## corundum-type Mg$_{4}$Nb$_{2}$O$_{9}$, gap: HSE06, wavelength: 589, thickness: 500
r2SCAN results
computed Kane energy parameter of the lowest vertical band-to-band transition: 0.83 eV

## TiCr$_{2}$Al (space group Fm$\bar{3}$m)
r2SCAN results
maximum local magnetic moment: 3.17 μB
saturation magnetic polarisation J$_{s}$: 0.20 T
magnitude of the spin polarisation of the Fermi-level density of states: 97 %
energy by which FM order is favored over the best competing order: -112 meV per magnetic atom

## AuGeNbO$_{5}$ (space group P2$_{1}$/c)
r2SCAN+rVV10 results
formation energy per atom: -1.93 eV/atom

## Zr$_{2}$SBr$_{2}$ (space group P6$_{3}$/mmc)
r2SCAN+D4 results
formation energy per atom: -1.68 eV/atom

## Sc$_{4}$In$_{2}$O$_{9}$ (space group P$\bar{3}$c1)
HSE06 results
computed smallest direct band-gap energy E$_{g}$,dir: 5.43 eV

## BaCu$_{3}$NbO$_{5}$ (space group P$\bar{1}$)
r2SCAN results
formation energy per atom: -1.94 eV/atom

## HfVPd6 (space group Fm-3m)
r2SCAN results
formation energy per atom: -0.58 eV/atom

## AgVP$_{2}$O$_{7}$ (space group P2$_{1}$/c)
r2SCAN+U results
elastic shear modulus: 45 GPa
elastic modulus (E): 117 GPa